cubic diamond (C), nearest-neighbor Mg(C)–V(C) pair, charge -2, spin 1, about D3d symmetry, nucleus: C with 3 C at 1.50 Å and 1 Mg at 2.07 Å, with the most spin, mean of 6 alike / DD-PBE0 on HSE06 geometries / isotropic ¹³C hyperfine coupling a: 45.4 MHz / axial ¹³C hyperfine coupling b (A∥ = a + 2b): 14.3 MHz / net spin on the atom (in its Voronoi cell): 0.247 electrons
4H-SiC in P63mc, Al on Si's site next to Mg on Si's site, 4H polytype, charge 0, spin 3/2, on the hexagonal site of Si and the quasi-cubic site of Si, about Cs symmetry, nucleus: C with 3 Si at 1.86 to 1.87 Å and 1 Mg at 2.12 Å, 3.53 Å from the atom with the most spin / PBEsol on HSE06 geometries / isotropic ¹³C hyperfine coupling a: 8.04 MHz / axial ¹³C hyperfine coupling b (A∥ = a + 2b): 10.6 MHz / net spin on the atom (in its Voronoi cell): 0.368 electrons